Crystal	Symmetry	System	Functional	Result
BaPd2P2	C2/m	at 3 GPa	PBEsol	calculated band gap 0.00 eV
tungsten sulfide (WS3)	Pm-3m, #221	-	LDA	atomic volume 24.5 Å³/atom
RbLiCuAs	P21/m	+3% biaxial strain in the (001) plane, other dimensions held	r2SCAN	electron effective mass m* 0.34 mₑ
iron rhodium silicide (Fe3Rh4Si)	I4/mmm, #139	-	HISS	net magnetic moment μ 0.00 μB per atom